Simulation summary

At the PBE0-D3(BJ)//ωB97X-D3(BJ) level, the gas-phase bond fission of SiH(OH)3 yielding Si(OH)3 + H (remark: not checked against measurements) shows a bond dissociation energy at 0 K of 3.90 eV. At the r2SCAN-D4//ωB97X-D3(BJ) level, the gas-phase bond fission of InF(NH2) yielding In(NH2) + F (remark: not checked against measurements) shows a bond dissociation energy at 0 K of 3.34 eV. At the CCSD(T)//ωB97X-D3(BJ) level, the gas-phase dissociation SiMeF → SiMe + F (remark: not checked against measurements) shows a bond dissociation energy at 0 K of 6.32 eV. At the ωB97M-V//ωB97X-D3(BJ) level, the gas-phase dissociation HfH(NMe2)2 → HfH(NMe2) + NMe2 (remark: not checked against measurements; the spin-orbit correction may lower a closed shell slightly too much) shows a bond dissociation energy at 0 K of 3.93 eV. According to PBE0-D3(BJ)//ωB97X-D3(BJ), the gas-phase dissociation TiCl2(OEt) → TiCl2 + OEt (remark: not checked against measurements; a structure keeps a stray imaginary mode) has a bond dissociation energy at 0 K of 4.39 eV. According to CCSD(T)//ωB97X-D3(BJ), the gas-phase bond fission of MoO2Cl(NH2) yielding MoOCl(NH2) + O (remark: not checked against measurements; some of this molecule's thresholds have a large triples correction; a ground state's spin is unsure) has a bond dissociation energy at 0 K of 6.57 eV. At the r2SCAN-D4//ωB97X-D3(BJ) level, the gas-phase dissociation SbOCl3 → SbCl3 + O (remark: not checked against measurements) shows a bond dissociation energy at 0 K of 2.39 eV. According to ωB97M-V//ωB97X-D3(BJ), the gas-phase bond fission of InH(NH2) yielding In(NH2) + H (remark: not checked against measurements) has a bond dissociation energy at 0 K of 1.09 eV. At the ωB97M-V//ωB97X-D3(BJ) level, the gas-phase dissociation TaF5(NHMe2) → TaF5 + HNMe2 (remark: not checked against measurements) shows a bond dissociation energy at 0 K of 1.54 eV. At the PBE0-D3(BJ)//ωB97X-D3(BJ) level, the gas-phase dissociation tfac → CH3C(O)CHCO + CF3 (parent molecule: the neutral radical of the trifluoroacetylacetonato ligand) (remark: not checked against measurements) shows a bond dissociation energy at 0 K of 1.16 eV. At the PBE0-D3(BJ)//ωB97X-D3(BJ) level, the gas-phase dissociation Ir(allyl)(CO) → Ir(CO) + allyl (remark: not checked against measurements) shows a bond dissociation energy at 0 K of 2.95 eV. According to B2GP-PLYP-D3(BJ)//ωB97X-D3(BJ), the unimolecular gas-phase decomposition of SiCl(OH) to SiCl + OH (remark: not checked against measurements) has a bond dissociation energy at 0 K of 5.26 eV. At the B2GP-PLYP-D3(BJ)//ωB97X-D3(BJ) level, the gas-phase dissociation OsMe2 → OsMe + CH3 (remark: not checked against measurements) shows a bond dissociation energy at 0 K of 2.70 eV. According to B2GP-PLYP-D3(BJ)//ωB97X-D3(BJ), the gas-phase dissociation ZnMe(NCO) → Zn(NCO) + CH3 (remark: not checked against measurements) has a bond dissociation energy at 0 K of 3.25 eV. According to ωB97M-V//ωB97X-D3(BJ), the unimolecular gas-phase decomposition of Pd(OH)2 to Pd(OH) + OH (remark: not checked against measurements) has a bond dissociation energy at 0 K of 2.32 eV. According to B2GP-PLYP-D3(BJ)//ωB97X-D3(BJ), the gas-phase bond fission of WCl2Br yielding WClBr + Cl (remark: not checked against measurements; a ground state's spin is unsure) has a bond dissociation energy at 0 K of 4.50 eV. According to ωB97M-V//ωB97X-D3(BJ), the gas-phase dissociation WO2Me2 → WO2Me + CH3 (remark: not checked against measurements) has a bond dissociation energy at 0 K of 3.55 eV. At the B2GP-PLYP-D3(BJ)//ωB97X-D3(BJ) level, the gas-phase bond fission of SiF2I2 yielding SiF2I + I (remark: not checked against measurements) shows a bond dissociation energy at 0 K of 3.15 eV. At the ωB97M-V//ωB97X-D3(BJ) level, the gas-phase dissociation EtCp → C5H4 (SMILES [C]1C=CC=C1) + C2H5 (parent molecule: ethylcyclopentadienyl radical) (remark: not checked against measurements) shows a bond dissociation energy at 0 K of 4.45 eV. According to r2SCAN-D4//ωB97X-D3(BJ), the gas-phase dissociation YCl3(OMe2) → YCl3 + Me2O (remark: not checked against measurements) has a bond dissociation energy at 0 K of 1.39 eV. According to CCSD(T)//ωB97X-D3(BJ), the gas-phase dissociation ZnMe(NCO) → ZnMe + NCO (remark: not checked against measurements) has a bond dissociation energy at 0 K of 4.77 eV. At the ωB97M-V//ωB97X-D3(BJ) level, the gas-phase bond fission of GeF2I2 yielding GeF2I + I (remark: not checked against measurements) shows a bond dissociation energy at 0 K of 2.41 eV. At the B2GP-PLYP-D3(BJ)//ωB97X-D3(BJ) level, the unimolecular gas-phase decomposition of Nb(SiH3)F4 to NbF4 + SiH3 (remark: not checked against measurements) shows a bond dissociation energy at 0 K of 1.84 eV. According to CCSD(T)//ωB97X-D3(BJ), (AlH3)2(g) → 2 AlH3(g) (remark: not checked against measurements) has a bond dissociation energy at 0 K of 1.45 eV.